Compound & Symmetry & Case & Functional & Remark & Result \\
\hline
AgGa$_{3}$Sc$_{2}$ & Pmm2, No. 25 & under 12 GPa & r2SCAN & - & electronic DOS in a window of about ±0.2 eV centered on the Fermi energy 0.488 states/eV per atom \\
AlH$_{6}$La & Fm$\bar{3}$m, No. 225 & - & PBEsol & - & lowest zone-center optical phonon frequency (negative if imaginary) -279.9 1/cm \\
BaLaScHfO6 & R3 & - & LDA & doubtful: it includes the strain energy of another functional's geometry & enthalpy of mixing ΔH$_{mix}$ from the R3 end members BaLa$_{2}$HfO$_{6}$ and BaSc$_{2}$HfO$_{6}$ -11.04 meV per atom \\
BiTeZn & Pmn2$_{1}$, No. 31 & in the unit cell of NiBiTe & HSE06 & doubtful & electronic DOS in a window of about ±0.2 eV centered on the Fermi energy 0.335 states/eV per atom \\